Relaxed structures from a DFT study of the reaction Se-Se + HBr → Se-Br + H-Se of one molecule with one Se-Se bond in amorphous GeSe2

They can include metastable forms, forms that only their symmetry keeps from distorting, and reference structures, such as a clean host or a free molecule. Many lattices were held, and may come from another functional. Learned potentials proposed many of the starting structures, and made any amorphous part.

A cell of the film after the reaction (1 Br, 34 Ge, 1 H and 68 Se atoms), relaxed in r2SCAN+rVV10:
104
Lattice="14.7423 -0.069 0.022 -0.0664 14.4732 -0.4924 0.0221 -0.4959 14.7514" pbc="T T T"
Se 14.515 9.951 -0.254
Ge 3.367 3.37 -0.098
Se 4.891 13.566 0.008
Br 12.933 6.73 0.117
Se 5.65 2.909 0.349
H 13.744 1.349 0.444
Se 2.525 5.513 0.453
Se 10.612 1.97 0.643
Se 6.165 6.422 0.77
Se 3.614 9.704 0.797
Ge 6.837 12.582 0.892
Se 9.946 5.998 1.241
Se 2.407 1.682 1.296
Ge 1.419 10.429 1.414
Ge 4.701 1.155 1.679
Ge 4.165 6.173 2.027
Ge 10.281 3.83 2.129
Se 1.885 12.646 2.186
Ge 7.851 5.723 2.301
Se 8.311 13.824 2.283
Se 6.229 10.838 2.399
Se 12.98 11.622 2.631
Ge 3.323 8.365 2.757
Se 8.119 3.514 3.133
Se 0.992 8.766 3.072
Se 9.859 10.38 3.307
Se 12.258 3.849 3.449
Ge 14.624 13.13 3.37
Se 13.926 0.86 3.464
Ge 8.013 11.826 3.57
Se 7.81 7.508 3.828
Se 5.284 1.214 3.921
Se 4.673 4.777 3.851
Se 11.831 7.716 4.312
Ge 11.393 11.809 4.375
Ge 3.026 0.528 4.652
Se 10.684 14.075 4.731
Se 4.542 8.852 4.754
Ge 11.916 5.495 5.118
Ge 4.856 6.572 5.419
Ge 14.697 1.175 5.729
Se 0.199 13.371 5.69
Se 1.9 2.528 5.765
Se 7.435 12.002 5.846
Ge 8.493 6.758 5.945
Se 3.822 13.804 6.135
Se 14.027 5.47 6.221
Ge 8.896 13.792 6.312
Se 9.985 4.935 6.381
Ge 11.308 8.782 6.392
Se 7.631 1.307 6.513
Se 12.165 10.993 6.467
Se 3.033 5.936 6.75
Se 9.02 8.851 6.893
Se 6.516 6.046 7.036
Se 12.985 1.836 7.242
Ge 5.579 0.567 7.662
Ge 13.796 3.932 7.989
Se 12.502 8.091 8.325
Se 9.919 13.483 8.459
Se 4.57 2.578 8.641
Ge 3.386 7.326 8.624
Se 1.222 8.227 8.589
Se 5.106 8.992 8.698
Se 1.281 3.729 8.818
Se 6.169 13.513 8.821
Se 2.633 11.928 9.214
Se 8.409 2.481 9.42
Se 9.004 6.196 9.522
Ge 11.366 6.444 9.598
Se 12.262 4.268 9.749
Ge 8.211 0.183 9.996
Ge 4.036 10.377 10.331
Se 0.293 0.022 10.537
Se 3.875 5.958 10.499
Se 8.716 9.931 10.592
Ge 1.716 5.045 10.79
Ge 0.972 8.534 10.905
Se 14.065 10.162 10.92
Ge 4.502 2.31 10.995
Ge 2.17 13.464 10.968
Ge 9.271 7.753 11.313
Se 11.775 1.306 11.639
Se 5.531 11.742 11.563
Ge 8.168 2.677 11.757
Se 11.543 7.37 11.789
Se 0.214 6.494 11.929
Se 2.419 3.038 12.137
Se 6.059 3.785 12.091
Se 2.919 9.208 12.066
Se 4.22 0.241 12.159
Ge 7.145 10.237 12.338
Ge 13.587 0.051 12.434
Se 8.16 0.37 12.379
Se 9.755 4.187 12.71
Se 6.109 8.178 12.834
Ge 14.593 11.238 12.938
Se 12.658 12.637 13.069
Se 1.776 12.68 13.176
Se 8.177 7.18 13.324
Ge 11.436 2.733 13.529
Se 8.402 11.356 13.98
Se 14.588 1.46 14.123
Se 13.479 3.883 14.233

A cell of the film after the reaction (1 Br, 34 Ge, 1 H and 68 Se atoms), relaxed in r2SCAN+rVV10:
104
Lattice="14.2692 0.4928 0.2556 0.4714 14.204 0.0246 0.2429 0.0458 15.202" pbc="T T T"
Ge 5.233 4.546 0.151
Se 3.089 5.518 0.197
Se 13.036 1.475 0.315
Se 10.798 5.233 0.358
Se 6.869 6.205 0.38
Se 1.785 11.555 0.787
Ge 3.051 9.135 0.906
Se 5.393 10.033 0.857
Ge 3.819 13.1 0.868
Se 2.229 1.093 1.164
Se 8.831 11.19 1.306
Se 11.992 9.229 1.736
Ge 7.768 2.427 1.799
Ge 9.952 13.182 1.948
Se 5.405 3.043 2.11
Se 0.484 6.472 2.556
Se 8.862 7.666 2.558
Se 7.689 0.306 2.826
Ge 9.934 9.746 2.777
Se 12.092 13.171 3.042
Se 8.724 4.16 3.118
Ge 4.897 10.573 3.058
Se 4.372 12.898 3.203
Se 3.102 9.102 3.426
Se 5.268 6.692 3.623
Ge 13.036 8.362 3.673
Ge 6.448 4.59 3.819
Se 3.025 4.36 4.112
Ge 7.184 8.018 4.176
Ge 0.96 5.35 4.608
Se 6.722 10.299 4.577
Se 14.001 10.229 4.768
Ge 12.069 11.577 4.832
Se 11.417 7.294 5.048
Se 9.937 10.637 4.976
Se 10.945 1.456 5.058
Se 0.846 13.689 5.205
Se 13.578 4.27 5.498
Se 6.172 3.172 5.698
Se 8.075 7.086 6.199
Ge 3.918 3.766 6.267
Se 4.263 12.114 6.276
Se 10.277 3.277 6.416
Se 0.771 6.862 6.432
Ge 13.032 14.575 6.538
Ge 12.902 6.285 6.594
Se 2.344 2.094 6.715
Se 4.425 8.284 6.711
Ge 2.047 12.569 6.947
Se 12.099 12.441 7.037
Se 5.512 0.56 7.528
Se 1.465 10.352 7.534
Ge 6.626 8.299 7.606
Ge 3.86 10.286 7.797
Se 7.3 10.57 7.969
Se 4.182 5.233 8.106
Se 9.447 14.203 8.144
Ge 10.303 1.959 8.389
Ge 3.404 1.017 8.517
Se 12.611 1.412 8.63
Se 11.646 6.15 8.584
Ge 12.794 9.977 8.739
Se 0.579 3.956 8.982
Se 2.182 13.651 9.081
Ge 7.088 0.805 9.282
Se 10.504 9.869 9.697
Ge 2.789 4.292 9.801
Se 6.731 7.536 9.844
Se 7.362 3.056 10.031
Ge 6.546 9.92 10.138
Se 4.245 10.578 10.146
Ge 13.381 6.04 10.233
Se 13.49 11.844 10.28
Se 9.702 3.09 10.37
Se 3.766 2.229 10.522
Se 14.192 8.284 10.524
Se 6.497 13.387 10.675
Ge 11.412 11.368 11.208
Se 3.062 5.852 11.568
Se 10.256 13.365 11.771
Se 12.431 4.796 11.981
Se 7.773 10.26 12.15
Se 8.892 5.766 12.34
Ge 8.067 12.638 12.309
Se 1.74 9.593 12.479
Se 1.786 13.7 12.668
Ge 13.848 9.154 12.792
Se 10.111 7.754 12.86
Se 1.122 3.142 13.132
Se 4.615 11.184 13.157
Br 12.353 1.801 13.377
Ge 3.151 4.281 13.37
Se 11.862 10.296 13.367
Se 5.27 3.157 13.493
Ge 2.342 11.588 13.63
Ge 11.912 6.402 13.656
Ge 5.056 13.601 13.657
Ge 1.206 1.12 14.412
Se 13.961 7.381 14.351
Se 7.417 13.353 14.434
Ge 8.889 4.993 14.582
Se 8.42 2.635 14.665
H 11.845 13.094 14.967
Se 10.83 14.161 15.12

A cell of the film with the gas or its products, at a minimum along the reaction's path (1 Br, 34 Ge, 1 H and 68 Se atoms), relaxed in r2SCAN+rVV10:
104
Lattice="14.2692 0.4928 0.2556 0.4714 14.204 0.0246 0.2429 0.0458 15.202" pbc="T T T"
Se 12.18 1.956 0.347
Ge 5.14 4.421 0.289
Se 6.691 6.178 0.259
Se 10.603 5.383 0.358
Se 2.969 5.311 0.466
Se 5.403 10.151 0.747
Ge 3.15 9.062 0.81
Se 1.64 11.271 0.889
Se 9.294 11.543 0.913
Ge 3.418 13.119 0.964
Se 1.488 0.789 1.527
Se 12.145 9.244 1.63
Ge 10.544 13.44 1.647
Ge 7.937 2.553 1.816
Se 8.814 7.984 2.195
Se 5.545 3.003 2.283
Ge 10.067 9.967 2.484
Se 0.49 6.423 2.583
Se 8.236 0.413 2.733
Se 12.596 13.182 2.879
Ge 4.912 10.663 2.952
Se 8.783 4.379 3.091
Se 4.284 12.939 3.205
Se 3.189 9.098 3.342
Se 5.293 6.833 3.469
Ge 13.044 8.347 3.626
Ge 6.511 4.759 3.857
Ge 7.224 8.197 3.924
Se 3.08 4.551 4.31
Se 6.762 10.444 4.447
Se 11.205 1.335 4.696
Ge 0.922 5.366 4.679
Se 10.002 10.881 4.667
Ge 12.221 11.636 4.678
Se 14.036 10.147 4.784
Se 11.356 7.339 4.962
Se 1.1 13.695 5.191
Se 13.53 4.265 5.49
Se 6.251 3.604 5.926
Se 8.166 7.193 5.894
Se 10.066 2.933 6.053
Ge 13.203 14.616 6.341
Ge 3.936 3.982 6.485
Se 0.627 6.859 6.501
Se 4.472 8.198 6.5
Se 4.438 12.075 6.534
Ge 12.772 6.269 6.552
Se 2.515 2.13 6.77
Se 12.269 12.483 6.888
Ge 2.177 12.582 7.025
Ge 6.676 8.224 7.402
Se 1.44 10.375 7.516
Ge 3.805 10.102 7.729
Se 5.665 0.963 7.754
Se 7.277 10.473 7.967
Ge 10.248 1.805 8.117
Se 9.592 13.921 8.348
Se 12.613 1.51 8.386
Se 3.98 5.361 8.423
Se 11.493 6.091 8.537
Ge 3.458 1.086 8.665
Ge 12.665 10.005 8.77
Se 0.455 3.871 9.008
Se 2.259 13.666 9.15
Ge 7.212 0.513 9.495
Se 9.234 3.499 9.453
Se 6.881 7.289 9.575
Se 10.367 9.82 9.681
Ge 2.588 4.237 10.016
Ge 6.493 9.604 10.057
Se 4.164 10.087 10.068
Ge 13.217 5.918 10.221
Se 13.241 11.91 10.292
Se 14.094 8.153 10.481
Se 6.334 13.086 10.539
Se 3.497 2.174 10.76
Se 7.958 2.25 10.989
Ge 11.227 11.267 11.269
H 10.28 1.613 11.596
Br 11.697 1.302 11.68
Se 2.728 5.66 11.91
Se 12.284 4.697 11.994
Se 8.808 5.749 12.232
Se 7.428 9.921 12.221
Se 9.894 13.024 12.191
Se 1.576 9.583 12.419
Ge 7.658 12.302 12.364
Se 10.065 7.738 12.742
Ge 13.763 9.004 12.746
Se 0.942 13.563 13.016
Se 4.213 11.435 13.077
Se 11.796 10.147 13.357
Se 0.766 3.01 13.532
Ge 11.812 6.362 13.61
Se 5.059 2.949 13.717
Ge 2.894 4.033 13.679
Ge 1.968 11.532 13.72
Ge 4.628 13.755 13.77
Se 13.889 7.264 14.323
Se 7.038 13.37 14.344
Ge 8.757 5.029 14.483
Se 8.42 2.667 14.658
Ge 0.465 0.965 14.769
Se 11.644 14.369 14.824

A cell of the film with the gas or its products, at a minimum along the reaction's path (1 Br, 34 Ge, 1 H and 68 Se atoms), relaxed in r2SCAN+rVV10:
104
Lattice="14.2692 0.4928 0.2556 0.4714 14.204 0.0246 0.2429 0.0458 15.202" pbc="T T T"
Se 12.217 1.937 0.326
Ge 5.122 4.41 0.266
Se 6.664 6.175 0.253
Se 2.947 5.292 0.435
Se 10.585 5.386 0.357
Se 5.44 10.152 0.808
Ge 3.189 9.056 0.869
Se 1.681 11.255 0.93
Se 9.283 11.532 0.905
Ge 3.454 13.112 0.976
Se 1.517 0.785 1.511
Se 12.133 9.241 1.647
Ge 10.543 13.435 1.617
Ge 7.925 2.55 1.775
Se 8.8 7.972 2.238
Se 5.531 2.994 2.253
Ge 10.05 9.961 2.49
Se 0.488 6.441 2.586
Se 8.225 0.408 2.688
Se 12.579 13.187 2.882
Ge 4.929 10.675 3.004
Se 8.767 4.37 3.062
Se 4.311 12.959 3.223
Se 3.205 9.114 3.399
Se 5.289 6.829 3.506
Ge 13.033 8.347 3.643
Ge 6.498 4.736 3.842
Ge 7.221 8.185 3.98
Se 3.078 4.539 4.295
Se 6.766 10.434 4.51
Se 11.15 1.354 4.694
Ge 0.923 5.361 4.67
Se 9.978 10.89 4.666
Ge 12.196 11.639 4.678
Se 14.012 10.152 4.813
Se 11.349 7.331 4.978
Se 1.045 13.666 5.17
Se 13.53 4.262 5.478
Se 6.242 3.519 5.879
Se 10.055 2.981 6.049
Se 8.147 7.183 5.96
Ge 13.159 14.632 6.324
Ge 3.939 3.928 6.459
Se 0.632 6.85 6.497
Se 4.378 12.063 6.487
Ge 12.776 6.258 6.557
Se 4.449 8.196 6.563
Se 2.449 2.133 6.756
Se 12.196 12.51 6.887
Ge 2.124 12.558 7.006
Ge 6.656 8.241 7.453
Se 1.423 10.35 7.54
Se 5.588 0.881 7.68
Ge 3.797 10.121 7.759
Se 7.264 10.499 7.972
Ge 10.215 1.858 8.122
Se 9.534 13.991 8.315
Se 12.59 1.549 8.354
Se 4.073 5.264 8.421
Se 11.502 6.077 8.544
Ge 3.407 1.061 8.628
Ge 12.651 10.127 8.761
Se 0.468 3.895 8.997
Se 2.198 13.656 9.122
Ge 7.15 0.596 9.445
Se 9.244 3.544 9.488
Se 6.835 7.35 9.646
Se 10.366 9.925 9.698
Ge 2.613 4.209 10.001
Ge 6.487 9.685 10.085
Se 4.163 10.208 10.1
Ge 13.225 5.925 10.231
Se 13.273 11.971 10.369
Se 14.06 8.175 10.491
Se 6.337 13.16 10.563
Se 3.474 2.123 10.737
Se 7.788 2.354 10.909
H 12.764 14.267 11.055
Ge 11.235 11.323 11.326
Br 12.014 1.349 11.641
Se 2.75 5.641 11.884
Se 12.261 4.717 12.002
Se 9.942 13.152 12.143
Se 8.791 5.794 12.234
Se 7.496 10.022 12.215
Ge 7.71 12.407 12.361
Se 1.607 9.543 12.459
Se 10.056 7.768 12.754
Ge 13.766 9.017 12.761
Se 1.012 13.498 13.026
Se 4.287 11.35 13.14
Se 11.808 10.18 13.393
Se 0.774 2.973 13.492
Ge 11.794 6.38 13.619
Se 5.051 2.926 13.7
Ge 2.889 4.01 13.65
Ge 2.032 11.485 13.761
Ge 4.658 13.705 13.767
Se 13.878 7.265 14.326
Se 7.071 13.399 14.373
Ge 8.739 5.04 14.476
Se 8.415 2.674 14.617
Ge 0.499 0.934 14.748
Se 11.66 14.367 14.795

A cell of the film with the gas or its products, at a minimum along the reaction's path (1 Br, 34 Ge, 1 H and 68 Se atoms), relaxed in r2SCAN+rVV10:
104
Lattice="14.2692 0.4928 0.2556 0.4714 14.204 0.0246 0.2429 0.0458 15.202" pbc="T T T"
Se 12.25 1.95 0.321
Ge 5.222 4.398 0.254
Se 6.789 6.144 0.273
Se 3.067 5.338 0.418
Se 10.751 5.402 0.465
Se 5.448 10.158 0.724
Ge 3.198 9.048 0.761
Se 1.709 11.258 0.846
Se 9.322 11.509 0.835
Ge 3.507 13.086 0.968
Se 1.527 0.714 1.56
Se 12.149 9.243 1.64
Ge 10.55 13.417 1.598
Ge 7.952 2.525 1.818
Se 5.551 2.954 2.231
Se 8.813 7.926 2.168
Ge 10.037 9.927 2.433
Se 0.473 6.395 2.586
Se 8.218 0.351 2.661
Ge 4.936 10.6 2.94
Se 12.549 13.211 2.927
Se 8.776 4.288 3.187
Se 4.334 12.881 3.225
Se 3.204 9.044 3.295
Se 5.297 6.733 3.461
Ge 13.052 8.347 3.64
Ge 6.485 4.654 3.883
Ge 7.231 8.084 3.914
Se 3.05 4.488 4.311
Se 6.759 10.321 4.466
Se 9.928 10.851 4.603
Ge 0.899 5.33 4.682
Se 14.039 10.188 4.745
Ge 12.147 11.591 4.658
Se 11.214 1.353 4.847
Se 11.349 7.398 5.007
Se 1.016 13.418 5.155
Se 13.459 4.275 5.506
Se 6.161 3.357 5.865
Se 8.165 7.024 5.869
Se 10.359 3.119 6.221
Se 4.405 11.891 6.434
Ge 13.184 14.428 6.408
Ge 3.861 3.784 6.461
Se 0.631 6.86 6.478
Ge 12.765 6.295 6.572
Se 4.519 8.027 6.563
Se 2.313 2.035 6.748
Se 12.027 12.399 6.888
Ge 2.151 12.348 6.975
Ge 6.738 8.105 7.414
Se 1.491 10.136 7.534
Se 5.469 0.755 7.621
Ge 3.867 9.959 7.739
Se 7.364 10.364 7.899
Ge 10.52 1.986 8.281
Se 4.061 5.081 8.444
Se 12.791 1.29 8.45
Se 9.575 14.267 8.541
Ge 3.297 0.946 8.603
Se 11.483 6.272 8.591
Ge 12.713 10.086 8.741
Se 0.378 3.937 8.97
Se 2.19 13.444 9.086
Ge 7.032 0.792 9.415
Se 6.976 7.235 9.613
Se 10.444 9.829 9.74
Se 10.538 3.661 9.951
Ge 2.524 4.111 10.002
Ge 6.609 9.577 10.033
Se 4.283 10.071 10.064
Ge 13.267 6.038 10.269
Se 13.307 11.963 10.289
Se 6.846 2.912 10.386
Se 6.463 13.096 10.421
Se 14.168 8.238 10.493
Se 3.172 1.952 10.744
H 7.961 2.62 11.314
Ge 11.322 11.29 11.297
Br 10.379 2.052 11.703
Se 2.756 5.572 11.856
Se 12.569 4.844 12.163
Se 7.552 9.99 12.177
Se 10.013 13.053 12.222
Se 9.018 5.803 12.312
Ge 7.746 12.389 12.284
Se 1.696 9.637 12.359
Ge 13.886 9.075 12.769
Se 10.229 7.817 12.86
Se 4.305 11.504 13.032
Se 0.949 13.552 13.008
Se 11.938 10.235 13.407
Se 0.855 2.981 13.587
Se 5.124 2.918 13.691
Ge 2.977 4.009 13.673
Ge 2.062 11.563 13.683
Ge 11.979 6.477 13.774
Ge 4.698 13.8 13.775
Se 7.118 13.432 14.282
Se 14.062 7.412 14.43
Ge 8.918 5.044 14.546
Se 8.568 2.684 14.687
Ge 0.537 0.922 14.789
Se 11.728 14.352 14.795

A cell of the film after the reaction (1 Br, 34 Ge, 1 H and 68 Se atoms), relaxed in r2SCAN+rVV10:
104
Lattice="14.2692 0.4928 0.2556 0.4714 14.204 0.0246 0.2429 0.0458 15.202" pbc="T T T"
Se 12.245 1.962 0.317
Ge 5.216 4.425 0.266
Se 6.794 6.159 0.254
Se 3.062 5.367 0.424
Se 10.734 5.391 0.435
Se 5.449 10.156 0.728
Ge 3.196 9.055 0.766
Se 9.328 11.526 0.845
Se 1.708 11.266 0.855
Ge 3.5 13.1 0.973
Se 1.523 0.728 1.561
Se 12.161 9.262 1.629
Ge 10.555 13.432 1.607
Ge 7.961 2.541 1.811
Se 5.56 2.98 2.243
Se 8.833 7.941 2.167
Ge 10.054 9.944 2.436
Se 0.5 6.427 2.586
Se 8.228 0.373 2.672
Ge 4.943 10.612 2.943
Se 12.56 13.23 2.93
Se 8.795 4.305 3.178
Se 4.338 12.893 3.225
Se 3.211 9.055 3.301
Se 5.323 6.75 3.465
Ge 13.07 8.374 3.628
Ge 6.509 4.674 3.89
Ge 7.254 8.105 3.915
Se 3.069 4.52 4.316
Se 6.774 10.342 4.462
Se 9.947 10.867 4.607
Ge 0.918 5.362 4.686
Se 14.059 10.212 4.735
Ge 12.166 11.61 4.663
Se 11.226 1.371 4.851
Se 11.368 7.42 4.989
Se 1.037 13.451 5.161
Se 13.478 4.305 5.504
Se 6.186 3.394 5.884
Se 8.191 7.059 5.875
Se 10.367 3.131 6.229
Ge 13.204 14.457 6.412
Ge 3.882 3.818 6.465
Se 0.643 6.89 6.482
Se 4.428 11.915 6.458
Ge 12.778 6.328 6.567
Se 4.532 8.048 6.551
Se 2.341 2.059 6.74
Se 12.051 12.421 6.891
Ge 2.17 12.376 6.979
Ge 6.747 8.126 7.413
Se 1.5 10.165 7.527
Se 5.495 0.773 7.637
Ge 3.873 9.972 7.737
Se 7.358 10.387 7.907
Ge 10.519 1.975 8.277
Se 4.058 5.121 8.449
Se 12.797 1.308 8.463
Se 9.57 14.259 8.505
Ge 3.321 0.962 8.591
Se 11.487 6.306 8.57
Ge 12.725 10.107 8.729
Se 0.381 3.948 8.96
Se 2.205 13.473 9.09
Ge 7.07 0.8 9.442
Se 6.983 7.248 9.608
Se 10.448 9.851 9.71
Se 10.414 3.629 9.955
Ge 2.518 4.151 9.997
Ge 6.606 9.587 10.037
Se 4.277 10.067 10.065
Ge 13.253 6.046 10.25
Se 13.316 11.971 10.293
Se 6.463 13.119 10.436
Se 7.054 2.865 10.545
Se 14.178 8.237 10.49
H 5.572 2.712 10.624
Se 3.194 1.987 10.737
Ge 11.326 11.29 11.289
Br 10.369 2.031 11.696
Se 2.762 5.591 11.867
Se 12.559 4.83 12.13
Se 7.55 9.998 12.18
Se 10.019 13.051 12.221
Se 9.002 5.786 12.28
Ge 7.748 12.398 12.294
Se 1.695 9.629 12.377
Se 10.212 7.796 12.826
Ge 13.884 9.065 12.765
Se 4.302 11.504 13.04
Se 0.944 13.555 13.014
Se 11.933 10.223 13.391
Se 0.843 2.994 13.588
Se 5.1 2.92 13.726
Ge 2.96 4.025 13.69
Ge 11.965 6.46 13.742
Ge 2.058 11.565 13.69
Ge 4.702 13.798 13.782
Se 7.118 13.425 14.299
Se 14.043 7.392 14.418
Ge 8.902 5.03 14.518
Se 8.531 2.675 14.672
Ge 0.53 0.932 14.789
Se 11.726 14.361 14.799

A cell of the film after the gas was taken out (34 Ge and 68 Se atoms), relaxed in r2SCAN+rVV10:
102
Lattice="14.2692 0.4928 0.2556 0.4714 14.204 0.0246 0.2429 0.0458 15.202" pbc="T T T"
Ge 5.132 4.415 0.288
Se 6.682 6.174 0.263
Se 2.959 5.302 0.445
Se 10.585 5.378 0.364
Ge 3.222 9.101 0.794
Se 5.458 10.226 0.765
Se 1.685 11.286 0.865
Se 9.325 11.569 0.879
Ge 3.467 13.126 0.947
Se 1.496 0.785 1.461
Se 12.164 9.241 1.642
Ge 10.573 13.464 1.633
Ge 7.934 2.56 1.812
Se 8.804 8.002 2.181
Se 5.538 3.004 2.28
Ge 10.075 9.978 2.452
Se 0.49 6.448 2.614
Se 8.272 0.429 2.736
Se 12.605 13.219 2.899
Ge 4.931 10.701 2.971
Se 8.775 4.375 3.106
Se 4.266 12.967 3.219
Se 3.219 9.119 3.331
Se 5.294 6.846 3.467
Ge 13.05 8.376 3.66
Ge 6.502 4.761 3.861
Ge 7.228 8.207 3.927
Se 3.074 4.573 4.321
Se 6.772 10.452 4.473
Se 9.995 10.898 4.63
Ge 0.91 5.372 4.703
Ge 12.212 11.661 4.683
Se 11.232 1.376 4.848
Se 14.05 10.195 4.787
Se 11.357 7.398 5.017
Se 1.013 13.672 5.317
Se 13.499 4.278 5.484
Se 6.231 3.552 5.902
Se 8.168 7.182 5.891
Se 10.148 3.029 6.163
Ge 3.921 3.939 6.479
Se 0.613 6.857 6.531
Se 4.493 8.169 6.517
Se 4.39 12.036 6.521
Ge 13.141 14.57 6.529
Ge 12.758 6.269 6.581
Se 2.416 2.148 6.756
Se 12.153 12.436 6.93
Ge 2.142 12.515 7.082
Ge 6.699 8.229 7.412
Se 1.452 10.295 7.567
Se 5.52 0.901 7.652
Ge 3.824 10.064 7.749
Se 7.292 10.488 7.942
Ge 10.174 1.841 8.203
Se 9.444 14.001 8.224
Se 4.032 5.301 8.425
Ge 3.361 1.071 8.636
Se 12.505 1.434 8.599
Se 11.477 6.045 8.564
Ge 12.687 9.954 8.749
Se 0.463 3.862 9.002
Se 2.216 13.625 9.188
Ge 7.082 0.579 9.397
Se 9.215 3.496 9.603
Se 6.919 7.322 9.595
Se 10.391 9.833 9.669
Ge 2.602 4.221 10.007
Ge 6.548 9.651 10.057
Se 4.207 10.101 10.085
Ge 13.198 5.857 10.247
Se 13.332 11.823 10.298
Se 14.056 8.105 10.503
Se 6.319 13.119 10.523
Se 3.481 2.14 10.738
Se 7.702 2.276 10.937
Ge 11.278 11.27 11.252
Se 2.771 5.659 11.884
Se 12.242 4.603 11.996
Se 10.015 13.152 12.013
Se 8.783 5.752 12.236
Se 7.553 10.038 12.185
Ge 7.769 12.43 12.286
Se 1.612 9.511 12.466
Se 10.085 7.709 12.72
Ge 13.764 8.985 12.756
Se 0.942 13.514 12.96
Se 4.269 11.405 13.077
Se 11.802 10.148 13.357
Se 0.804 2.997 13.456
Ge 11.803 6.303 13.598
Se 5.07 2.938 13.713
Ge 2.916 4.032 13.651
Ge 2.011 11.513 13.691
Ge 4.684 13.737 13.741
Se 13.879 7.21 14.301
Se 7.114 13.423 14.293
Ge 8.742 5.023 14.485
Ge 0.499 0.949 14.687
Se 8.414 2.662 14.654
Se 11.677 14.362 14.789
Se 12.455 2.035 15.402

A cell of the film with the gas or its products, at a minimum along the reaction's path (1 Br, 34 Ge, 1 H and 68 Se atoms), relaxed in r2SCAN+rVV10:
104
Lattice="14.7423 -0.069 0.022 -0.0664 14.4732 -0.4924 0.0221 -0.4959 14.7514" pbc="T T T"
H 9.447 9.344 -0.211
Se 14.546 9.906 -0.234
Br 10.889 9.467 -0.095
Se 4.822 13.612 0.039
Se 5.569 2.932 0.188
Se 2.674 5.678 0.244
Se 10.532 1.8 0.639
Se 6.362 6.311 0.581
Se 3.651 9.805 0.678
Ge 6.913 12.844 0.815
Se 2.27 1.806 1.093
Se 10.172 5.859 1.114
Ge 1.453 10.397 1.41
Ge 4.558 1.26 1.558
Ge 4.339 6.237 1.846
Ge 10.325 3.697 2.071
Se 6.413 10.885 2.098
Ge 8.033 5.723 2.165
Se 1.899 12.613 2.197
Se 8.312 13.955 2.378
Ge 3.505 8.424 2.605
Se 12.998 11.516 2.666
Se 8.14 3.534 3.049
Se 1.167 8.664 3.025
Se 9.878 10.374 3.325
Se 13.899 0.777 3.409
Se 12.273 3.739 3.438
Ge 14.621 13.066 3.354
Ge 8.058 11.845 3.484
Se 4.686 4.865 3.723
Se 7.93 7.502 3.679
Se 5.146 1.388 3.797
Se 11.868 7.674 4.32
Ge 11.429 11.746 4.424
Ge 2.953 0.522 4.538
Se 4.742 8.947 4.579
Se 10.68 13.998 4.766
Ge 11.874 5.424 5.062
Ge 4.836 6.665 5.292
Ge 14.637 1.101 5.676
Se 1.829 2.476 5.721
Se 7.356 11.906 5.735
Se 0.168 13.315 5.675
Ge 8.47 6.734 5.838
Se 3.815 13.665 5.896
Se 13.933 5.41 6.239
Se 9.908 4.866 6.263
Ge 8.815 13.686 6.261
Se 7.547 1.187 6.404
Ge 11.322 8.699 6.423
Se 2.906 6.174 6.538
Se 12.191 10.907 6.518
Se 9.013 8.809 6.82
Se 6.461 6.074 6.914
Se 12.908 1.732 7.184
Ge 5.483 0.434 7.531
Ge 13.699 3.815 7.946
Se 12.433 7.991 8.41
Se 9.791 13.393 8.425
Se 4.374 2.407 8.471
Ge 3.279 7.414 8.515
Se 1.132 8.361 8.548
Se 1.214 3.738 8.703
Se 5.064 9.003 8.665
Se 6.037 13.408 8.729
Se 8.262 2.404 9.267
Se 8.939 6.128 9.306
Se 2.637 11.897 9.263
Ge 11.294 6.273 9.591
Se 12.167 4.093 9.72
Ge 8.058 0.112 9.891
Se 3.767 5.923 10.301
Ge 4.036 10.32 10.377
Se 8.891 9.959 10.613
Ge 1.612 5.041 10.683
Se 0.222 -0.036 10.784
Ge 4.327 2.234 10.838
Ge 0.895 8.598 10.882
Se 13.972 10.227 11.038
Ge 2.167 13.413 11.037
Ge 9.08 7.649 11.118
Ge 7.925 2.629 11.585
Se 5.563 11.651 11.62
Se 11.637 0.929 11.733
Se 0.082 6.509 11.789
Se 11.3 7.133 11.813
Se 5.842 3.757 11.874
Se 2.275 3.003 12.032
Se 2.899 9.058 12.034
Se 4.199 0.235 12.117
Se 7.12 6.974 12.232
Se 7.97 0.354 12.262
Ge 7.445 10.461 12.418
Ge 13.661 0.263 12.784
Se 9.369 4.047 12.784
Ge 14.647 11.271 13.051
Se 1.97 12.495 13.202
Ge 11.054 2.511 13.406
Se 12.987 12.852 13.642
Se 13.035 3.816 13.665
Se 8.529 12.023 13.819
Se 7.083 8.634 13.9
Se 14.267 1.97 14.408
Ge 3.323 2.961 14.461
